the Br adatom on Cl-terminated Si(100)(2×1), both atoms of each dimer bearing one Cl (coverage 0.85 per nm²) was studied in rev-vdW-DF2//r2SCAN+rVV10 (remark: not checked against measurements; a bond of the surface opens), where its adsorption energy E_ads (negative = exothermic) equals -0.97 eV and its adsorption energy using one-half the total energy of free Br2 as the zero equals 0.27 eV.

Within r2SCAN+rVV10, the reaction O-H* + RuCp2 → O-Ru(C5H5)* + CpH (first ligand exchange) on α-cristobalite SiO2(101) with single silanols (one OH per surface Si) at 4.9 per nm² (1.63 nm² cell) (remark: this method missed its lab check on barriers) is found to have a forward reaction barrier from the adsorbed state of 1.87 eV, an ETS relative to separated reactants of 1.03 eV, a reverse barrier from the adsorbed products of 0.68 eV and a max(Ej − Ei) over all states i and later states j of the reaction path, including the desorbed state of 3.08 eV.

the 180° domain wall on (10-10) in wurtzite InN (the zigzag inversion boundary IDB*, at +2% biaxial strain across the polar axis) was studied in r2SCAN+rVV10 (remark: this method missed its lab check; one structure has almost no gap), where its dilation across the domain wall equals 6 pm.

Within ωB97M-V//ωB97X-D3(BJ), the gas-phase dissociation AlMe3(NHMe2)⁺ → AlMe3 + HNMe2⁺ (remark: not checked against measurements) is found to have a reaction energy for dissociation at 0 K of 1.49 eV.

Within RPBE//r2SCAN+rVV10, RuAl(110) + 8.0 S/nm² (adsorbed on the bare surface) (1.00 nm² cell) (remark: r2SCAN+rVV10 missed its lab check on level shifts; r2SCAN+rVV10's magnetism here may be an artefact) is found to have a work function (WF) of 5.26 eV and a Φ(modified) − Φ(unmodified) of 0.68 eV.

Within ωB97M-V/C-PCM//B3LYP-D4, the aqueous cleavage of the Sn-O bond of Sn(OH)3-OZn(OH)(H2O)2 (a cluster model of an oxide of In, Ga, Zn or Sn, such as IGZO or ITO) by acid hydrolysis with H3O⁺ (3 further explicit waters, etchant at 1 mol/L, hydrolysis) (remark: this method missed its lab check; includes the metal's uptake of water; the metal may hold too few waters; forms with a further bridge, which can be much lower, were left out) is found to have a ΔG(separated reactants → reactant complex) at 25 °C of -128.9 kJ/mol, a ΔG(separated reactants → TS) at 25 °C for Sn–O rupture of -48.1 kJ/mol and a Gibbs free energy change from the separated reactants to the product complex at 25 °C of -88.4 kJ/mol.

Within r2SCAN ΔSCF on r2SCAN+rVV10 geometries, a surface Hf atom (bonded to 6 O, and to N of the adsorbate; 1.7 Å below the adsorbate-free surface's top heavy atom; one of 2 alike) beside intact adsorbed Hf(NMe2)4 on hydroxylated monoclinic HfO2(-111) surface (2.3 terminal OH/nm², 2.3 bridging OH/nm²) (coverage 0.76 per nm²) (remark: its lab check passed, but had no case like this; its calibration, in a metal, may not carry over; at best metastable, as a reacted form is lower; less sure for a transition metal in a compound) is found to have a Hf 4f7/2 BE (vs. E_vac of the adsorbate-free surface, one-point calibration to experiment) of 21.28 eV.

The reaction [C8H10N]* + HfCp(NMe2)3 → NMe2* + [C8H10N]Hf(C5H5)(NMe2)2* (HfCp(NMe2)3 = (cyclopentadienyl)tris(dimethylamido)hafnium) at a full inhibitor layer of N,N-dimethylaniline (bound by PhNMe2 → C8H10N* + ½ H2; 1.9 per nm²) on clean ruthenium (0001) surface (1.57 nm² cell, gas at 10 Pa) was studied in transition-state theory on optB88-vdW//r2SCAN+rVV10 (remark: not checked against measurements; from a constrained structure, not a true saddle; with estimated vibrations), where its log10 k_fwd (k_fwd in s⁻¹, adsorbed reactant) at 250 °C equals -41.8.

Within PBE0-D3(BJ), gaseous BMe(OH)2 is found to have a dipole moment of the molecule, μ of 1.47 D, a HOMO energy level of -9.23 eV, a calculated ε_LUMO − ε_HOMO of 8.88 eV, a ZPVE of 186.5 kJ/mol, an absolute entropy at 298 K (standard state) of 298 J/(mol K) and a harmonic ν̃ of the most intense IR band of 1395 cm⁻¹.

the reaction RhCl(CO)2* → Rh(CO)2* + Cl* on Rh(111) precovered with 6.0 O per nm² (1.01 nm² cell) was studied in optB88-vdW//rev-vdW-DF2 (remark: the same calculation in rev-vdW-DF2 missed its lab check on clean surfaces' barriers; the barrier may be too high, as the path starts above the reactants' lowest state; the layer rearranges into a higher form than its reference, and a lower one may exist), where its reaction barrier measured from the adsorbed reactant equals 0.73 eV, its transition-state energy referenced to the vapour-phase reactant equals -1.88 eV and its ΔETS relative to the clean surface (gas-phase reference for both) equals 1.42 eV.

An In atom (bonded to 5 O; to 6 O without the defect; 2.54 Å from the defect) at an O vacancy holding one H (charge +1; as H on metal; the missing O was bonded to 2 In and 2 Zn; nearest metals Zn at 1.7 Å, In at 2.5 Å, In at 2.7 Å, Zn at 2.8 Å and Ga at 3.1 Å) in amorphous In-Ga-Zn oxide (In:Ga:Zn = 5:1:3) was studied in HSE06 on r2SCAN geometries (remark: such values missed their lab check, which had only other elements; a learned potential made the glass; includes a lasting rearrangement of the glass), where its ¹¹⁵In NQCC (C_Q) equals 243 MHz.

gaseous WF2(OH)⁺ (cation of: difluoro(hydroxo)tungsten) was studied in ωB97M-V//ωB97X-D3(BJ) (remark: a ground state's spin is unsure; spin-contaminated), where its spin multiplicity of the lowest electronic state equals 1.